Calculated properties

At the HSE06 hybrid DFT level, H_i defect in amorphous In-Ga-Zn oxide, cation ratio In:Ga:Zn = 1:3:2 (mean over 5 sites with 1 Ga around the site, Fermi level at the conduction band minimum, against ½H2) (remark: a learned potential made the glass; not checked against measurements) shows a formation energy (charge -1, counting only the hydride at -1) of 0.86 eV.

At the DD-PBE0 level, oxygen interstitial (O_i) in a-InGaZnO4 quenched at a rate of 3 K/ps (at a site where it rests at charge 0 as a peroxide ion, with O bonded to Ga at 1.89 Å, Zn at 2.01 Å, Ga at 2.27 Å, and O bonded to Ga at 1.96 Å, Zn at 2.26 Å, Fermi level at the conduction band minimum, against ½O2) (remark: a learned potential made the glass; not checked against measurements, and a related check on crystals missed; a single hole may be bound too weakly; one site in one model) shows a formation energy (charge -1) of -0.23 eV.